Calculated properties

rVV10 gives Mo2V2S3Te5 (P3m1) a magnetic moment per atom of 0.14 μ_B/atom.
r2SCAN gives monoclinic Co₇Ni₃ (C2/m, No. 12) a magnetic moment per atom of 1.48 μ_B/atom.